PET-OMAD-S (machine-learned potential) predicts that In5B2AsSb6 (R3m) has an energy of formation of 0.23 eV/atom. PBEsol+SOC predicts that Co2Si (P-62m) has a net moment of 0.53 μB/atom.